DFT results

* monoclinic ordered HfS0.8Se0.8Te0.4 (#8), bismuth on the selenium site (site 3 of 4), 1 in 8: HSE06+D3(BJ) (remark: doubtful: it includes the strain energy of another functional's geometry) substitution energy E_sub 3.04 eV
* (010)-oriented monoclinic K2SrCd2O4 surface (#12), 5.6 Å film: HISS theoretical direct band gap 3.342 eV
* (10-10)-oriented rhombohedral Cs4BeP2 surface (#166), 8.6 Å film: PBEsol electron affinity (EA) 1.21 eV
* (11-20)-oriented trigonal InB2P2As surface (#156), 7.0 Å film: HSE06 ionization energy 5.36 eV
* (100)-oriented tetragonal SrInN surface (#129), 5.8 Å film: PBEsol workfunction 3.51 eV
* (11-20)-oriented hexagonal RbAlPH surface (#186), 9.9 Å film: PBEsol electron affinity (EA) 1.99 eV
* ScHfP2 (R-3m): HSE12s DOS within ~0.2 eV of EF 0.293 states/eV per atom, average Fermi velocity 8.018 10⁵ m/s
* monoclinic LiSiGeAs3 (#9): HISS+SOC volume per atom 21.8 Å3/atom
* rhombohedral ordered Sc0.6In0.2Ga0.2N (#160), neutral oxygen interstitial, 40-atom cell, from the pure elements: PBEsol E_f 0.85 eV
* (110)-oriented tetragonal ordered MgS0.5Te0.5 surface (#122), 4.3 Å film: HSE06 E_surf 0.36 J m⁻²
* SrZrPt2, film, in (110) orientation,, about 10 Å thick (on the ordered crystal's own axes): r2SCAN workfunction 2.96 eV
* IrNi7GeSi7 (Pm), Zn substituting for Ni (site 7 of 7), 1 in 14: LDA DOS within ~0.4 eV of EF 0.309 states/eV per atom
* rhombohedral cesium strontium bromide (CsSrBr3) (#148), (11-20) surface, 8.1 Å film: HSE06 theoretical band gap 5.37 eV
* trigonal silicon monotelluride (SiTe) (#164): rVV10 heat of formation 0.11 eV atom⁻¹
* orthorhombic CsY2F7 (#65), neutral fluorine-site vacancy (site 1 of 3), 40-atom cell, from the pure elements: r2SCAN+D3(BJ) E_f 6.87 eV
* (11-20)-oriented rhombohedral Mn3Fe3Co surface (#160), 6.1 Å film: MEAM (force field) (remark: not the ground state) E_surf 1.94 J m⁻²
* monoclinic CdGa2Se2Te2 (#5), antimony on the tellurium site, 1 in 10: revM11 (remark: doubtful: the result may have an error that comes from the set-up or the analysis) max. atomic spin moment ms 0.526 μ_B
* Ag2In3 (C2/m), (110) surface, 9.0 Å film: HSE06 (remark: doubtful) workfunction 3.90 eV
* Sn2Si5C4Ge3 (P1): r2SCAN a-axis lattice constant 3.490 Å, unit-cell parameter b 6.178 Å, unit cell dimension c 10.83 Å
* (11-20)-oriented trigonal CsSnSbBr6 surface (#149), 7.4 Å film: r2SCAN ionization energy 6.63 eV
* tetragonal Np2Ni2In (#127), gallium on the indium site, 1 in 6: PBEsol (remark: not the ground state) substitution energy E_sub -0.52 eV
* (110)-oriented cubic MgYPdAu surface (#216), 7.2 Å film: PET-OMAD-S (machine-learned potential) E_surf 1.01 J m⁻²
* triclinic Bi2Te3SeCl8 (#1): evGW0@PBEsol theoretical band gap 2.55 eV
* tetragonal Ti8CuNi2Pt (#139): r2SCAN density 6.993 g/cm³, average distance from each atom to its closest neighbor 2.656 Å, a-axis lattice constant 4.260 Å, unit cell dimension c 19.86 Å, average distance between Pt and its 8 nearest neighbours 2.702 Å, average distance between Cu and its 8 nearest neighbours 2.702 Å